compound	case	method	remark	result
gaseous TiCl3(StBu)	name: (tert-butanethiolato)trichlorotitanium	binary-encounter-Bethe (BEB) theory on Hartree-Fock orbitals with an ωB97M-V threshold	not checked against measurements; Hartree-Fock's electronic state may differ from DFT's	70 eV total electron ionisation (EI) cross-section 25.1 Å²; 100 eV total electron ionisation (EI) cross-section 24.4 Å²; 200 eV total electron ionisation (EI) cross-section 19.2 Å²; 500 eV total electron ionisation (EI) cross-section 11.2 Å²; 1000 eV total electron ionisation (EI) cross-section 6.75 Å²
amorphous Al2O3 with 7.2 F per nm²	surface Al atom (bonded to F and 4 O, and to F of the adsorbate; 1.7 Å below the adsorbate-free surface's top heavy atom) beside intact adsorbed HF, coverage 0.90 per nm²	r²SCAN on r²SCAN+rVV10 geometries	one small patch, and a learned potential made the glass; the surface is metastable, as it has a lower form; at best metastable, as a reacted form is lower; a bond of the surface opens	Bader atomic charge q(Al) in the electronic ground state 2.54 e; Al Bader charge (core-hole state, incl. hole charge) 3.00 e
a regular Si-Si bond with added O near the interface of SiO2 on Si(001) (model 3)	1.6 Å into the Si from interface 1	HSE06 hybrid DFT	one site in one model	spin-only total magnetic moment of the supercell, charge state +1 1 Bohr magnetons; shortest bond length of the O atom, to Si, charge state +1 1.595 angstrom; IAO-based partial atomic charge on O at total charge +1 -0.91 e; Hirshfeld spin population of the most spin-polarized atom, Si, charge state +1 0.48 Bohr magnetons
O-deficient, In-doped monoclinic HfO₂ (P21/c), 6.25% of cation sites holding In and 1.56% of O sites empty for charge neutrality	fully relaxed Hf₃₀In₂O₆₃ supercell, one special quasi-random structure	DFT (PBEsol)	-	mean static relative permittivity at constant strain 18.0; minimum principal value of the static relative permittivity tensor at fixed strain 14.9; intermediate principal value of the clamped static dielectric tensor 18.7; largest principal low-frequency dielectric constant, clamped (fixed strain) 20.3
oxidation of the Si–H bond in the silicon cluster model SiH(SiH₃)₂–H by HO₂⁻ in aqueous solution	3 extra explicit H2O, [etchant] = 1 M, multistep oxidation pathway	PBE0-D3(BJ)/SMD//B3LYP-D4	this method missed its lab check	Gibbs free energy barrier at 25 °C (largest rise from the reactants or any preceding minimum) 69.2 kJ mol⁻¹; log10 of the per-bond transition state theory rate in s⁻¹ at 25 °C in 1 M etchant 0.7
the aqueous equilibrium [Sn(H2O)5]²⁺ + NH3 ⇌ [Sn(NH3)(H2O)5]²⁺	-	DLPNO-CCSD(T)/CBS//B3LYP-D4 plus ωB97M-V/SMD solvation with no outer waters	the same calculation in ωB97M-V/SMD missed its lab check; the method's mean absolute error on like measurements is 9.5 log units	log₁₀ K_bind (25 °C) 4.9
amorphous In-Zn oxide (In:Zn = 1:1)	O atom (bonded to 1 In and 3 Zn at 1.95 to 2.13 Å), defect-free, quenched sample 4	r2SCAN meta-GGA	such values missed their lab check; a learned potential made the glass; the sign means little, as η is near 1	nuclear quadrupole coupling constant C_Q of ¹⁷O -2.75 MHz; electric field gradient asymmetry parameter 0.95
zinc-blende indium arsenide	point defect Fe_In, charge state 0, 5 unpaired spins, defect concentration 1e20 cm⁻³	r²SCAN + T-matrix and Boltzmann transport	this method missed its lab check; leaves out scattering by the defect's spin or reorientation; the host's gap nearly or wholly closes in this functional	lattice thermal conductivity κL at room temperature in the mass-only approximation for defect scattering 21.0 W/(m·K); phonon thermal conductivity at room temperature with defect-induced force-constant changes but no mass difference 20.7 W/(m·K)
gas-phase ion-pair formation e⁻ + Ge(OEt)3 → Ge(OEt)2⁻ + OEt⁺ (rearranged) + e⁻	-	ωB97M-V//ωB97X-D3(BJ)	not checked against measurements	thermochemical onset at 0 K 7.42 eV
beta-gallium oxide	point defect Snᵢ, in the most stable geometry along its diffusion pathway	HSE06 hybrid DFT	a rival form or path lies close; not checked against measurements	P_min (q = +2, EF at VBM), lowest principal value of the elastic dipole tensor Pij (P > 0 for expansion) 22.5 eV; second-largest principal value of the elastic dipole tensor Pij at q = +2 with the Fermi level at the valence band edge (positive sign for expansion) 30.2 eV; highest elastic dipole principal value for the defect with charge +2, Fermi level at the top of the valence band (expansion positive) 33.9 eV
bare (0001) face of ruthenium	reaction Hf(NMe2)4 → C8H23HfN4* + H* (by C-H scission; Hf(NMe2)4 = tetrakis(dimethylamido)hafnium) at a full inhibitor layer of ethanethiol (bound by EtSH → C2H5S* + ½ H2; 6.3 per nm²), less one molecule per cell,, slab cell with a surface area of 1.57 nm²	optB88-vdW//r²SCAN+rVV10	not checked against measurements	ETS relative to the separated reactants 1.05 eV; activation energy from the adsorbed state 1.88 eV; ΔETS, inhibited minus uninhibited surface, each at its best site 3.78 eV
gaseous Fe(NO)2⁺	doublet, cation of: dinitrosyliron	PBE0-D3(BJ)//ωB97X-D3(BJ)	the quartet is spin-contaminated, so the true gap may differ much	electronic energy of the S = 3/2 state relative to the S = 1/2 state 0.67 eV
electron-attachment-induced cleavage of vapor-phase CHCl₂Br into neutral CCl₂Br and the atomic hydrogen anion	-	PBE0-D3(BJ)//ωB97X-D3(BJ)	not checked against measurements	thermochemical onset at 0 K 3.17 eV
amorphous HfO2 with 6.7 OH per nm²	(cyclopentadienyl)tris(dimethylamido)hafnium adsorbed on a full inhibitor layer of isopropanol (bound by iPrOH + OH* → C3H7O* + H2O; 5.0 per nm²), less one molecule per cell,, 1.19 nm² cell	optB88-vdW//r²SCAN+rVV10	not checked against measurements; one patch of a glass that a learned potential made	ΔE_ads for the molecularly adsorbed state (negative = stable) -0.95 eV
wurtzite aluminum nitride	point defect P_Al, charge +2, atom: N with 1 P at 1.69 Å and 3 Al at 2.01 Å, 1.7 Å from the defect	PBEsol ΔSCF on r²SCAN geometries	such values missed their lab check	N 1s core-level shift (CLS) referenced to the ideal bulk crystal 2.38 eV
pristine NiAl(110)	surface Ni atom (bonded to 6 Al and 3 Ni, and to W of the adsorbate; 0.3 Å below the adsorbate-free surface's top heavy atom) beside intact adsorbed WF6, adsorbed at an areal density of 1.08/nm²	r²SCAN+rVV10	partly dissociated, with a bond stretched by over 18%; may be in another magnetic state; at best metastable, as a reacted form is lower	smallest bonded Ni–Al distance 2.28 angstrom; largest bonded Ni–Al distance 2.60 angstrom; length of the shortest nickel–nickel bond 2.66 angstrom; upper end of the Ni–Ni bond-length range 2.67 angstrom; length of the Ni-W bond to the adsorbed species 2.41 angstrom